Within r²SCAN+SOC, Lu3Pd6Ag2Au intermetallic (space group #12) is found to have a V/N of 17 Å3/atom.